First-principles data

[optB86b-vdW] Ge2Si in I41/amd, no. 141: theoretical width of the largest electronic gap close to E_F = 0.511 eV, theoretical HOMO-LUMO energy gap ΔE_HL = 0.511 eV
[HISS+SOC] CaThI6 in C2/m, no. 12: theoretical energy band gap = 3.58 eV
[MACE-MPA-0 (machine-learned potential)] Co2PdAl3 in P4/mmm, no. 123, neutral V_{Pd} defect, 24-atom supercell, elemental reference states (remark: doubtful: it relaxed to a cell whose proportions differ from the given one's by over 8%): defect formation energy = 1.74 eV
[r2SCAN+D4] AgCu9 in C2/m, no. 12: density of states within about 0.2 eV of the Fermi energy = 0.287 states/eV per atom
[r²SCAN] Hf10Ga6C in P-31m, (11-20) surface, 7.9 Å film: work function φ = 4.53 eV
[rMS-RPBEl] Ca3Cu8Ga3 in P-1, no. 2, Hf_{Ca} defect (15-fold site), 1/6 substitution (remark: doubtful: it includes the strain energy of another functional's geometry): ΔE_sub = -0.33 eV
[MACE-MPA-0 (machine-learned potential)] LaPd2Au in Pmma, no. 51: Voigt–Reuss–Hill shear modulus = 32.12 GPa, Hill-averaged Young's modulus = 86.35 GPa, isotropic Poisson ratio (VRH) = 0.344, aggregate compressional wave velocity V_P = 3.535 km s⁻¹, S-wave velocity of the polycrystalline material = 1.723 km s⁻¹, Θ_D (elastic) = 208.7 K
[PBEsol] Ce4N2Se3(110) in C2/c, no. 15, t_film = 7.8 Å: theoretical energy band gap = 0.00 eV